When S2As2O9 (P21/c) (1.5 GPa) is calculated with r²SCAN+D3(BJ), the a-axis length is 6.601 Å, the lattice parameter b is 6.460 Å, the length of lattice vector c is 15.79 Å, the theoretical density is 3.534 g/cm³, the average nearest-neighbor distance is 1.539 Å and the minimum first-shell distance around O is 1.432 Å.
When In6Se5 (C2/m) is calculated with HSE, the theoretical Eg is 0.00 eV.